Simulation summary

* Co1 Fe1 Ni2 (space group P4/mmm): HSE12s calculated bandgap energy 0.00 eV
* K1 O3 Zr1 (space group C2/m): DFT (LDA) (remark: doubtful: it includes the strain energy of another functional's geometry) formation energy from the elements -2.82 eV/atom
* Bi1 Co2 In2 Ni2 Sb1 (space group Pm), superlattice with a 1 + 1 repeat: LAK calculated bandgap energy 0.00 eV
* C1 Ga1 La1 Sc1 Y1 (space group Pmmm), superlattice with a 3 + 3 repeat: DFT-PBEsol formation energy from the elements -0.43 eV/atom
* Al1 Ga1 Np1 (space group P6/mmm), superlattice with a 2 + 2 repeat: DFT-HSE06 magnetic moment 1.38 μ_B/atom
* Hf2 Sn1 (space group I4/mmm): DFT-r2SCAN DOS within ~0.4 eV of E_F 0.550 states/eV per atom
* Ca1 Ge1 Pd2 Si1 (space group P4/nmm): DFT-r2SCAN ρ 6.489 g/cc, average nearest-neighbor distance 2.591 angstrom, lattice parameter a 4.206 angstrom, lattice parameter c 10.23 angstrom, mean nearest-neighbour (NN) distance of palladium for a coordination number of 4 2.486 angstrom
* Cu3 Ti2 (space group I4/mmm): DFT-r2SCAN DOS within ~0.4 eV of E_F 0.626 states/eV per atom, spin polarisation in the vicinity of the Fermi level 0.62 %, largest on-site spin moment 0.468 μB
* As1 Ba1 Co1 P1 Rh1 (space group C222), superlattice with a 1 + 1 repeat: DFT-PBEsol cell volume per atom 19.2 Å^3/atom
* Ba2 Cu3 Mg1 P2 Sb2 (space group Pm), superlattice with a 2 + 2 repeat: DFT-PBEsol DOS within ~0.4 eV of E_F 0.236 states/eV per atom
* B2 Nb1 (space group R3̄m): rSCAN DOS within ~0.4 eV of E_F 0.139 states/eV per atom
* In3 Ni4 Sn3 (space group P2/m), superlattice with a 1 + 1 repeat: DFT-PBEsol bulk elastic modulus 103 GPa
* Hf3Zr3Ge2N (space group P31m), 1 + 1 superlattice: DFT-HSE06 cell volume per atom 20.1 Å^3/atom
* Ti2GaC (space group R3m): DFT-PBEsol formation energy from the elements -0.81 eV/atom
* YGe3 (space group Cmcm): PET-OMAD-S (machine-learned potential) cell volume per atom 20.0 Å^3/atom
* wurtzite CdS: PET-OMAD-S (machine-learned potential) second-order elastic constant C44 14.49 GPa, polycrystalline Poisson's ratio ν (Hill average) 0.374, longitudinal sound velocity v_l (polycrystalline) 4.121 km s⁻¹, transverse wave speed c_T in a polycrystalline solid 1.851 km s⁻¹, Debye temperature from elastic wave velocities 213.2 K [observed: C44 14.7 GPa (hexagonal, single crystal, 293 K, ultrasonic), Poisson's ratio 0.38, longitudinal speed of sound 4.47 km/s, transverse speed of sound 1.76 km/s, Debye temperature 215 K (hexagonal)]